Calculated properties

We ran LAK with a full core hole on r²SCAN geometries on an O atom (neighbours Ga at 1.82 Å (which has 4 O), Ga at 1.85 Å (4 O), In at 2.17 Å (5 O)) in amorphous In-Ga-Zn oxide (In:Ga:Zn = 3:1:2) (defect-free, quenched sample 5, 1 eV broadening, energy scale calibrated to ZnO's measured peak) (remark: not checked against measurements; a learned potential made the glass) and found that its peak cross-section of the O K-edge absorption (1st of 2 peaks) is 1.22 Mb and its peak cross-section of the O K-edge absorption (2nd of 2 peaks) is 0.34 Mb.

We ran rev-vdW-DF2 on an ordered monolayer of the thiol C11H24S (R-SH → RS* + ½ H2, R = undecyl) on bare Rh(111) (4.02 molecules per nm², 1 per cell) (remark: this kind of calculation missed its lab check; such tilts were far too large) and found that its tilt of the tails from the surface normal is 46 degrees.

We ran r²SCAN on HSE06 geometries on La on Zr's site next to W on Hf's site in HfZrO4 (Pc) (polar orthorhombic phase, Hf and Zr in alternate (001) planes, charge -3, spin 1, about C1 symmetry, nucleus: W with 6 O at 2.07 to 2.29 Å and 1 Zr at 2.85 Å, part of the defect and with the most spin) (remark: transition-metal guests' couplings missed their lab check; the orbital term is left out, and may be large; the isotropic part lacks core polarization; in a test radical the isotropic part was over 25% off the all-electron value) and found that its axial ¹⁸³W hyperfine coupling b (A∥ = a + 2b) is -3.19 MHz.

When a free-standing (001) film of 6 cation layers cut from monoclinic (P21/c) ZrO2 (2×1 cell, bare, doped with 2 Nd for Zr and 1 O vacancy per 54 Å² cell, dopants in the middle layers) is calculated with one-shot HSE06 on r²SCAN+rVV10 orbitals and geometries (remark: not checked against measurements; the doped film is only metastable; the k-mesh can miss a band edge; 4f levels left out), the ionisation energy (face with the higher vacuum level) is 8.89 eV, the ionisation energy (face with the lower vacuum level) is 8.32 eV, the electron affinity (face with the higher vacuum level) is 4.06 eV, the electron affinity (face with the lower vacuum level) is 3.50 eV and the calculated band gap (counting any surface states) is 4.8 eV.

We ran r²SCAN on HSE06 geometries on a pair made of an Al substitutional and an Au substitutional in silicon (Si) (charge 0, spin 1, about C3v symmetry, nucleus: Si with 4 Si at 2.36 to 2.37 Å, 5.78 Å from the atom with the most spin, mean of 3 alike) (remark: the ground state is unsure; the isotropic part lacks core polarization) and found that its isotropic ²⁹Si hyperfine coupling a is -6.33 MHz and its axial ²⁹Si hyperfine coupling b (A∥ = a + 2b) is -1.49 MHz.

When diffusion of the Si vacancy along the coincidence interface of B20 CoSi(001) with bcc Ta(110) (matched at 6:15 surface cells, rotated by 1°, Ta strained by 2.7% and -3.2%) is calculated with r2SCAN meta-GGA (remark: this method missed its lab check; an idealized interface; the host has moments that may be an artifact; not relaxed in its magnetic state; r2SCAN probably overstates its magnetism; the interface was relaxed in a higher electronic state), the migration barrier (along [100]) is 1.94 eV, the migration barrier (along [010]) is 2.03 eV, the migration barrier in the easiest direction minus the bulk's is 0.86 eV and the migration barrier in the easiest direction minus the bulk's, plus the segregation energy is -0.48 eV.

When the bimolecular gas-phase exchange ScBr3 + SiH2Cl2 → ScHBr2 + SiHBrCl2 is calculated with transition-state theory with Eckart tunneling on ωB97M-V//ωB97X-D3(BJ) (remark: not checked against measurements; in ωB97M-V at 300 °C it's limited by the products' separation, so only an upper bound), the log10 of the rate constant in cm³ molecule⁻¹ s⁻¹ (100 °C, high-pressure limit) is -26.3, the log10 of the rate constant in cm³ molecule⁻¹ s⁻¹ (200 °C, high-pressure limit) is -22.4, the log10 of the rate constant in cm³ molecule⁻¹ s⁻¹ (300 °C, high-pressure limit) is -20.0 and the log10 of the rate constant in cm³ molecule⁻¹ s⁻¹ (400 °C, high-pressure limit) is -18.9.

We ran r2SCAN meta-GGA on an O atom (bonded to 2 Ga and 1 Zn; 2.01 Å from the defect) at interstitial H (charge -1; as a hydroxyl; nearest metals Ga at 2.5 Å, Ga at 2.8 Å, Ga at 2.8 Å, Ga at 2.8 Å and Zn at 3.2 Å) in amorphous Ga-Zn mixed oxide with a molar Ga-to-Zn ratio of 5:1 (remark: such values missed their lab check; a learned potential made the glass; metals trap two of the electrons) and found that its quadrupole coupling C_Q of ¹⁷O is 3.18 MHz and its field-gradient asymmetry η is 0.52.

We ran r²SCAN+rVV10 on a gain peak (mostly the Si-O stretch of O bonded to Hf and Si) in the infrared difference spectrum (after less before, reacting groups only, field normal to the surface, 20 cm-1 line width) of the step (O)2Hf(NEtMe)2* + H2O → (O)2Hf(NEtMe)(OH)* + HNEtMe (earlier: Hf(NEtMe)4 binds at O-H and loses NEtMe as HNEtMe, then the grafted group loses NEtMe as HNEtMe to another O-H) on amorphous SiO2 surface model (OH coverage = 4.1 nm⁻²) (supercell cross-section 1.5 nm²) (remark: such values missed their lab check in r2SCAN+rVV10; one small patch, and a learned potential made the glass; the product may have lower forms) and found that its harmonic wavenumber is 1070 cm-1.

We ran rev-vdW-DF2 on adsorbed OH on Al-terminated NiAl(100) and found that its net Bader charge on the adsorbate is -0.96 e, its work function change on adsorption (one adsorbate per 1.0 nm²) is -0.17 eV and its highest harmonic wavenumber of the adsorbate is 3506 cm-1.

We ran rev-vdW-DF2 on r²SCAN+rVV10 geometries on the reaction Al-N + HCl → Al-Cl + H-N of one molecule with one Al-N bond in Al3O3N in non-crystalline form (for a representative 1.97 Å bond between the Al under attack (bound to 3 O, 2 N) and the leaving-group N (bound to 4 Al, at 88°, 98° and 124° to the bond)) (remark: the same calculation in r2SCAN+rVV10 missed its lab check on reaction energies; a learned potential made the glass; other bonds change too; the search is unsure in glasses with a metal; the molecule falls apart with no barrier) and found that its reaction energy (from the free gas and the empty glass, negative if favourable) is 2.10 eV.

We ran r2SCAN meta-GGA on Mo at the coincidence interface of Ir(111) with bcc Ta(110) (substitutional solute on the most compressed Ir site, one solute atom per 0.77 nm² of interface, 6:5 surface-cell coincidence, in-plane rotation of 19.5°, in-plane strains of 0.8% and -1.3% in Ta) (remark: not checked against measurements; an idealized interface, with no sites tried inside the Ta) and found that its segregation energy from a substitutional site in bulk Ir (negative if bound) is 0.15 eV.

When zirconium at the [1-10] tilt Σ11 (332) symmetric coincidence-site-lattice grain boundary in FCC Cu (solute swapped for a Cu atom 1.4 Å from the plane of the boundary, one per 1.20 nm² of boundary area) is calculated with r2SCAN meta-GGA (remark: this method missed its lab check), the segregation energy from a substitutional site in bulk Cu (negative if bound) is -0.14 eV.

When subsurface O_i below the stepped Ru(10-15) surface (oxygen overlayer of 4.9 atoms/nm² (5 per cell), most loosely bound atom at its most stable interstitial site 2.15–4.3 Å deep, others left adsorbed) is calculated with rev-vdW-DF2, the largest displacement of a host atom (in the cell, from all its O atoms together) is 0.47 Å and the strain energy of the host lattice (in the cell, from all its O atoms together) is 2.67 eV.

We ran r²SCAN with HSE06 band edges on Rh on the Hf site in t-hafnium oxide (remark: less sure for a partly filled d or f shell; the host's gap may be too narrow) and found that its transition level above valence band (0/-1) is 2.61 eV and its transition level below conduction band (0/-1) is 3.76 eV.

When the Sn–vacancy pair in cubic carbon (C) (Fd-3m) (charge 0, spin 1, about D3d symmetry, nucleus: C with 4 C at 1.51 to 1.56 Å, 1.51 Å from the atom with the most spin, mean of 12 alike) is calculated with HSE06 hybrid DFT, the principal ¹³C hyperfine value (smallest in size) is -3.20 MHz, the principal ¹³C hyperfine value (middle in size) is -4.76 MHz, the principal ¹³C hyperfine value (largest in size) is -5.65 MHz and the core-polarization part of the isotropic ¹³C hyperfine coupling is -0.25 MHz.

When an O atom (bonded to 1 In and 2 Zn at 1.92 to 2.06 Å) in amorphous In-Ga-Zn-O (In:Ga:Zn = 1:1:4) (melt-quench model no. 5, without defects) is calculated with HSE06 on r²SCAN geometries (remark: such values missed their lab check; a learned potential made the glass), the quadrupole coupling C_Q of ¹⁷O is 4.01 MHz.

When the aqueous equilibrium [Ti(C5H7O2)(OH)(H2O)3]²⁺ + C5H8O2 ⇌ [Ti(C5H7O2)2(H2O)2]²⁺ + 2 H2O (ligand, in any protonation state: acetylacetonate) is calculated with ωB97M-V/C-PCM//B3LYP-D4 with no outer waters (remark: not checked against measurements, and ωB97M-V/SMD's mean absolute error on binding constants is 9.3 log units), the log10 of the equilibrium constant at 25 °C is 1.7.

We ran r²SCAN-D4/SMD//B3LYP-D4 on the wet-chemical oxidation of silicon by an aqueous HCl/H2O2 mixture as modeled at the Si-Si bond of the SiF3-SiH3 cluster (nonconcerted oxidation, 3 additional explicit H₂O, 1 M preformed etchant complex) (remark: this method missed its lab check) and found that its Gibbs energy barrier at 25 °C (largest rise from the reactants or any minimum reached first) is 36.9 kJ/mol and its log10 of the Eyring rate per bond in s⁻¹ (25 °C, 1 mol/L of preassociated etchant) is 6.3.

When Li and Zr co-doped wurtzite GaN (12.5% and 25% of cation sites, respectively) (zero stress, single Ga30Zr12Li6N48 SQS, homogeneous polarization switching via the nonpolar h-BN-like phase) is calculated with HSE06 on r²SCAN+rVV10 geometries, the calculated band gap (at the transition state) is 2.5 eV.

We ran r²SCAN on HSE06 geometries on Ru on Si's site in 4H-SiC (P63mc) (4H polytype, charge +1, spin 1/2, on the hexagonal site of Si, about C1 symmetry, nucleus: Si with 4 C at 1.88 to 1.91 Å, 3.11 Å from the atom with the most spin) (remark: sensitive to the k-mesh; the isotropic part lacks core polarization) and found that its isotropic ²⁹Si hyperfine coupling a is -26.0 MHz and its axial ²⁹Si hyperfine coupling b (A∥ = a + 2b) is -4.36 MHz.

We ran HSE06 ΔSCF on r²SCAN geometries on a pair made of Hf on the Al site and Y on the Al site in alpha-alumina (charge -1, atom: O with 2 Al at 1.80 to 2.02 Å, 1 Hf at 2.05 Å and 1 Y at 2.09 Å, 2.0 Å from the defect) (remark: such values missed their lab check) and found that its core-level O 1s binding-energy shift (relative to the perfect crystal) is -1.08 eV.

We ran binary-encounter-Bethe (BEB) theory on G0W0 levels//ωB97X-D3(BJ) on gaseous SbHMe (name: hydrido(methyl)antimony) (remark: not checked against measurements) and found that its electron energy at the peak of the ionization cross section is 56 eV.

We ran LAK on r²SCAN geometries on a Ga atom (bonded to 4 O; 2.82 Å from the defect) at interstitial H (charge -1; as a hydroxyl; nearest metals Ga at 2.3 Å, Ga at 2.8 Å, Ga at 2.8 Å, Ga at 2.8 Å and Ga at 3.2 Å) in amorphous In-Ga mixed oxide with a molar In-to-Ga ratio of 1:5 (remark: such values missed their lab check; a learned potential made the glass; the structure isn't a minimum in HSE06; metals trap two of the electrons, and in HSE06 such forms are almost never as stable as charge +1; the sign means little, as η is near 1) and found that its quadrupole coupling C_Q of ⁷¹Ga is -14.4 MHz.

We ran rev-vdW-DF2 on SiHCl3 on Ni-terminated δ-Ni2Si(100) (b < a < c setting) with 2.9 PF3 nm⁻² preadsorbed (cell cross-section 1.05 nm^2) (remark: the layer rearranges into a higher form than its reference, and a lower one may exist; an adsorbed state may be short-lived; it may split as it lands) and found that its shortest bond from adsorbate Si to surface Ni is 2.20 Å, its shortest bond from adsorbate H to surface Ni is 1.50 Å, its shortest bond from adsorbate Cl to surface Ni is 2.29 Å, its longest Cl-Si bond length within the adsorbate is 2.19 Å and its Si-H bond length within the adsorbate is 1.83 Å.

When WO2Cl2(ads) → WO2Cl(ads) + Cl(ads) on WSi2(112) (tetragonal, Si termination, W precoverage 18.5 nm⁻²) (cell cross-section 1.24 nm^2) is calculated with optB88-vdW//rev-vdW-DF2 (remark: the same calculation in rev-vdW-DF2 missed its lab check on clean surfaces' barriers; the surface itself rearranges; the layer is metastable; the clean surface's value is doubtful), the energy of the transition state less that on the clean surface, both relative to the gas is -5.23 eV.

We ran rev-vdW-DF2 on the band of the C-O stretch of O bonded to C and two Mo (the higher in wavenumber of 2 such; one mode per cell) at the reacting site after the step CoCp(CO)2 → Co(C5H5)(CO)* + CO* on bare Mo(110) (1.1 nm² cell) (remark: such values missed their lab check in r2SCAN+rVV10; the product may have lower forms) and found that its harmonic wavenumber is 1336 cm-1.

When a pair made of Al on the Ga site and Li on the Ga site in β-gallium oxide (defect charge -2, Ga site with CN = 6, host d(Ga–O) = 1.94–2.07 Å) is calculated with r2SCAN meta-GGA, the Bader charge of O (one atom 1.2 Å from the defect's centre) is -1.44 e, the Bader charge of O (one atom 1.5 Å from the defect's centre) is -1.40 e, the Bader charge of O (one atom 2.4 Å from the defect's centre) is -1.39 e, the Bader charge of O (one atom 2.5 Å from the defect's centre, the lower in value of 2 sorts there) is -1.39 e, the Bader charge of O (one atom 2.5 Å from the defect's centre, the higher in value of 2 sorts there) is -1.29 e and the Bader charge of O (one atom 2.6 Å from the defect's centre) is -1.31 e.

When a bilayer of GaSe-type Ga2SeTe (Se-Ga-Ga-Te from the bottom) on SnSe2 sliding from AbC AbbA to AbC BccB stacking (stacking written from the bottom layer up, anion sites capitalized, lattice mismatch fully accommodated by strain) is calculated with optB86b-vdW (remark: not checked against measurements; rough, as the gap is nearly or fully closed; sensitive to the choice of valence shells), the interlayer binding energy (in AbC AbbA stacking) is 19.98 meV/Å², the sliding barrier (out of AbC AbbA stacking) is 26.03 meV per unit cell, the sliding barrier per area (out of AbC AbbA stacking) is 1.993 meV/Å², the sliding barrier (out of AbC BccB stacking) is 13.72 meV per unit cell and the peak interlayer shear stress (out of AbC AbbA stacking) is 411 MPa.

When oxygen-vacancy–hydrogen complex near the interface of an amorphous Al2O3 film on amorphous InGaZnO4 (distance from interface 2 into the amorphous InGaZnO4: 6.6 Å) is calculated with HSE06 hybrid DFT (remark: one site in one model; a lower structure may be missing; the passivant doesn't stay bonded at the defect; includes a wider rearrangement of the stack; its depth differs with its charge; not checked against measurements), the binding energy (positive if bound) relative to a free H atom (charge +2 before and after) is 1.97 eV.

When Zn and Zr co-doped wurtzite AlN (16.7% and 16.7% of cation sites, respectively) ((0001) layer under equibiaxial strain of +3%, one Al32Zn8Zr8N48 special quasi-random cell, domain-wall-free polarity inversion through the h-BN-like layered structure) is calculated with HSE06 on r²SCAN+rVV10 geometries, the calculated band gap (at the transition state) is 1.6 eV.

We ran HSE06 on r²SCAN geometries on an In atom (bonded to 5 O; to 6 O without the defect; 2.38 Å from the defect) at an O vacancy holding one H (charge -1; as H on metal; the missing O was bonded to 2 In and 1 Ga; nearest metals Ga at 1.8 Å, In at 2.0 Å, In at 2.4 Å, In at 3.4 Å and In at 3.5 Å) in amorphous In-Ga oxide (In:Ga = 2:1) (remark: such values missed their lab check, which had only other elements; a learned potential made the glass; it may ionize in a larger cell; metals trap two of the electrons, and in HSE06 such forms are almost never as stable as charge +1; includes a lasting rearrangement of the glass) and found that its quadrupole coupling C_Q of ¹¹⁵In is 360 MHz.